When NaMnSb (space group P4/nmm) is calculated with HSE06, the lattice constant a is 4.756 Å, the lattice constant c is 7.208 Å, the density is 4.068 g/cm³, the mean distance to the nearest neighbour is 2.938 Å, the shortest distance from Mn to its first shell of neighbours is 2.832 Å and the longest distance from Mn to its first shell of neighbours is 2.832 Å. In experiments on it, a = 4.478, c = 7.555 Å (neutron powder diffraction) and the density is 4.39 g/cm³ (Cu2Sb type, measured density).
We ran r2SCAN on TlCs₄F₅ (space group I4, No. 79) and found that its lattice constant a is 9.288 Å, its lattice constant c is 6.035 Å, its density is 5.301 g/cm³ and its mean distance to the nearest neighbour is 2.783 Å.
We ran HSE06 on CdZnHgSe₃ (space group Cc, No. 9) (-1% axial strain in the [010] direction) and found that its lattice constant a is 7.373 Å, its lattice constant b is 12.63 Å, its lattice constant c is 7.363 Å, its density is 6.324 g/cm³, its mean distance to the nearest neighbour is 2.533 Å and its shortest distance from Zn to its first shell of neighbours is 2.467 Å.
When FePd2Cu (space group P4/mmm) (+1.5% uniaxial strain along [001]) is calculated with r2SCAN, the lattice constant a is 2.748 Å, the lattice constant c is 7.176 Å, the density is 10.18 g/cm³, the mean distance to the nearest neighbour is 2.643 Å, the shortest distance from Cu to its first shell of neighbours is 2.641 Å and the longest distance from Cu to its first shell of neighbours is 2.748 Å.